First-principles data

Calculations on a Li-on-Al substitution adjacent to a Ti-on-Al substitution in 2H-aluminum nitride (charge -2, spin 1/2, about Cs symmetry) with r2SCAN on HSE06 geometries yield a N↑ − N↓ summed over all Al atoms of 0.06 electrons, a N↑ − N↓ summed over all Li atoms of 0.00 electrons, a N↑ − N↓ summed over all N atoms of 0.07 electrons and a N↑ − N↓ summed over all Ti atoms of 0.86 electrons.